formula  symmetry  functional  ΔEf [eV atom⁻¹]
Na3Tl2AcO6  C2/m  r²SCAN  -1.7
Rh3Pt2Cu  C2/m  r²SCAN  0.0
Ba2Au15In2  R-3m  r²SCAN  -0.3
FeP5O15  P21/m  r2SCAN+U+rVV10  -2.0
Hf4Nb2C3S3  C2/c  r²SCAN  -1.3
iron(II) ultraphosphate (FeP4O11)  P21/c  r2SCAN+U  -2.3
ScNiRuGa  F-43m  r²SCAN  -0.6
MgCoIr  Imma  r²SCAN  -0.2
orthorhombic rhenium(VI) fluoride  -  r2SCAN+rVV10  -2.4
CsErZnSe3  Cmcm  r2SCAN+rVV10  -1.7
Ba3MnFe2O8  P-3m1  r2SCAN+U  -2.4
LiVO2F2  P21/m  r²SCAN  -2.8
Ni2RhSe2  P-1  r²SCAN  -0.2
KNiAl2(PO4)3·2H2O  C2/c  r2SCAN+U  -2.3
BaAl2Se4  I4/m  r2SCAN+rVV10  -1.5
Ni12CuZn3  P4/mmm  r²SCAN  -0.1